{"compound": "ordered NbSnS₃.₅Se₀.₅", "space_group": "P3m1, trigonal", "system": "Ga_Nb center (next to 3 S and 3 Se), 1 out of 6", "method": "r2SCAN+D3(BJ)", "electronic density of states near the Fermi level (within about 0.4 eV) [states/eV per atom]": 0.263}
{"compound": "Pd6AgAlGa", "space_group": "Fmm2", "method": "LDA (VWN)", "electronic density of states near the Fermi level (within about 0.4 eV) [states/eV per atom]": 0.382}
{"compound": "Ca₃CrN₃", "space_group": "Cmcm, orthorhombic", "system": "neutral V_Cr center, 28-atom simulation cell", "method": "r²SCAN", "electronic density of states near the Fermi level (within about 0.4 eV) [states/eV per atom]": 0.145, "net spin magnetic moment per cell [Bohr magnetons]": 0.000, "maximum site-projected spin moment [Bohr magnetons]": 0.000}
{"compound": "Nb₂Ru₂Au", "space_group": "P4/mbm, tetragonal", "method": "HSE", "electronic density of states near the Fermi level (within about 0.4 eV) [states/eV per atom]": 0.435}
{"compound": "Hf3Au5", "space_group": "P4/mmm", "method": "r2SCAN-L", "electronic density of states near the Fermi level (within about 0.4 eV) [states/eV per atom]": 0.528}
{"compound": "WB2", "space_group": "R-3m", "method": "HSE", "electronic density of states near the Fermi level (within about 0.4 eV) [states/eV per atom]": 0.123}
{"compound": "La2Pd5Si2", "space_group": "P4/mmm", "system": "neutral La vacancy (12-fold site), 36-atom cell", "method": "BEEF-vdW", "electronic density of states near the Fermi level (within about 0.4 eV) [states/eV per atom]": 0.535}
{"compound": "orthorhombic RuB₂", "system": "Zn_Ru center, 1 out of 8", "method": "GGA-PBEsol", "electronic density of states near the Fermi level (within about 0.4 eV) [states/eV per atom]": 0.265}
{"compound": "Sr₂Rh₃PdGe₄", "space_group": "P4̄m2, tetragonal", "system": "neutral Geᵢ center, 30-atom simulation cell", "method": "HSE", "electronic density of states near the Fermi level (within about 0.4 eV) [states/eV per atom]": 0.406}
{"compound": "La2VRh3As4", "space_group": "C222", "system": "Pb substituting for As (site 2 of 3), 1 in 12", "method": "GGA-PBEsol", "remark": "doubtful: it relaxed to a cell whose proportions differ from the given one's by over 8%", "electronic density of states near the Fermi level (within about 0.4 eV) [states/eV per atom]": 0.580, "spin polarization near the Fermi level [%]": 13.33, "net spin magnetic moment per cell [Bohr magnetons]": 5.069, "maximum site-projected spin moment [Bohr magnetons]": 1.550}
{"compound": "SrRhAs", "space_group": "P2₁3, cubic", "method": "HSE", "electronic density of states near the Fermi level (within about 0.4 eV) [states/eV per atom]": 0.233}
{"compound": "Ru₄CoAu₄", "space_group": "I4/mmm, tetragonal", "method": "HSEsol", "electronic density of states near the Fermi level (within about 0.4 eV) [states/eV per atom]": 0.500, "spin polarization near the Fermi level [%]": 6.25, "maximum site-projected spin moment [Bohr magnetons]": 2.507}
{"compound": "Zr₃MoC₂N₂", "space_group": "P1, triclinic", "method": "GGA-PBEsol", "electronic density of states near the Fermi level (within about 0.4 eV) [states/eV per atom]": 0.374}
{"compound": "TaPt9Ga2", "space_group": "P4/mmm", "system": "Si substituting for Ga, 1 in 8", "method": "SG4", "electronic density of states near the Fermi level (within about 0.4 eV) [states/eV per atom]": 0.402}
{"compound": "L12 NbRu₃", "system": "Mn_Nb center, 1 out of 8", "method": "AM05", "electronic density of states near the Fermi level (within about 0.4 eV) [states/eV per atom]": 1.105, "spin polarization near the Fermi level [%]": 1.39, "maximum site-projected spin moment [Bohr magnetons]": 1.568}
{"compound": "Hf₄CuZn", "space_group": "P4/mmm, tetragonal", "method": "revTPSS", "electronic density of states near the Fermi level (within about 0.4 eV) [states/eV per atom]": 0.689}